Task: estimate the GGA-PBEsol result for YScV2O8 [I-4m2, tetragonal].
Answer: calculated VBM–CBM gap 2.71 eV

Q: What does r²SCAN give for Zr6Al2GaC3 [C2/m, monoclinic] (-2% biaxial strain in the (001) plane)?
A: The calculated VBM–CBM gap is 0.00 eV.

Q: What does HSE06 give for CoPtCu10 [C2/m]?
A: The calculated VBM–CBM gap is 0.00 eV.

Task: estimate the HSE06 result for SrCaS2 [R-3m, rhombohedral].
Answer: calculated VBM–CBM gap 3.42 eV